the gas-phase dissociative ionization e⁻ + TaCl3(OMe) → TaCl2(OMe)⁺ + Cl + 2 e⁻ / PBE0-D3(BJ)//ωB97X-D3(BJ) (remark: not checked against measurements) / thermochemical onset at 0 K 11.16 eV
saddle point of the gas-phase HCl + c-(OSiH2OSiH2OSiH2OSiH2) → HOSiH2OSiH2OSiH2OSiH2Cl reaction, singlet path; second reactant: a molecular model of a siloxane ring of four Si; surface modeled: silica / ωB97X-D3(BJ) / length of the breaking H–Cl bond 1.80 Å / Mayer bond index of the breaking H···Cl bond 0.32 / length of the breaking Si–O bond 1.78 Å / Mayer bond index of the breaking Si···O bond 0.76 / interatomic distance R(H-O) of the incipient bond 1.05 Å / Mayer bond order of the developing hydrogen–oxygen bond 0.67
dissociation of adsorbed MoOCl4 into adsorbed MoCl4 and O on Cl-precovered Mo(110) (8.0 Cl atoms per nm²), in-plane cell area 1.12 nm² / harmonic transition-state theory on r2SCAN+rVV10//rev-vdW-DF2 (remark: the same calculation in rev-vdW-DF2 missed its lab check on clean surfaces' barriers; the layer rearranges into a higher form than its reference, and a lower one may exist; an adsorbed state may be short-lived; may be too fast, as any rise to the separated fragments isn't counted) / log₁₀ of the forward rate constant kf (s⁻¹) at 200 °C 8.8 / log₁₀ of the forward rate constant kf (s⁻¹) at 300 °C 9.6 / log₁₀ of the forward rate constant kf (s⁻¹) at 400 °C 10.1
gas-phase reaction [ZnH(OH)]2 → 2 ZnH(OH) / a collision-limit estimate on CCSD(T)//PBE0-D3(BJ) (remark: not checked against measurements) / common logarithm of an upper bound on the high-pressure-limit rate constant in s⁻¹ at 200 °C -1.0 / common logarithm of an upper bound on the high-pressure-limit rate constant in s⁻¹ at 300 °C 2.2 / common logarithm of an upper bound on the high-pressure-limit rate constant in s⁻¹ at 400 °C 4.4
gas-phase EI fragmentation pathway SiClBr2I + e⁻ → SiBr2I + Cl⁺ + 2e⁻ / B2GP-PLYP-D3(BJ)//ωB97X-D3(BJ) (remark: not checked against measurements) / thermochemical onset at 0 K 17.23 eV
Pca2₁ Hf0.5Zr0.5O2 with 12.5% Y on cation sites, compensated by vacancies on 3.12% of O sites, (111) film, +2% biaxial strain, one Hf14Zr14Y4O62 SQS / DFT-PBEsol (remark: not checked against measurements; the polar phase is strongly distorted) / a-axis length 5.267 Å / lattice parameter b 5.117 Å / c-axis lattice constant 5.143 Å
OH-terminated amorphous SiO2 (4.1 OH nm⁻²), reaction Mo(MeCp)(CO)2(NO) → Mo(MeCp)(CO)(NO)* + CO (Mo(MeCp)(CO)2(NO) = dicarbonyl(methylcyclopentadienyl)(nitrosyl)molybdenum), A = 1.45 nm² per cell / HSE06-D3(BJ)//r2SCAN+rVV10 (remark: r2SCAN+rVV10 missed its lab check on barriers; a lower path may exist; one patch of a glass that a learned potential made; the slab has a lower form) / activation barrier from the adsorbed state 2.11 eV / apparent activation energy relative to the separated reactants 0.79 eV
elementary step Co(CH2CCH2)(CO)* + * → Co(CH2CCH2)* + CO* on Co(0001) / optB88-vdW//rev-vdW-DF2 (remark: this method puts whole depositions too far uphill) / reaction energy for separately adsorbed reactants and products 0.33 eV